DFT results

P-4m2 InGaP2 (100) [zincblende (110)]/Fm-3m sodium selenide (111), fit 2 by r2SCAN+rVV10 → work of separation 0.417 J/m², shortest distance across 2.68 Å, interface dipole 1.89 eV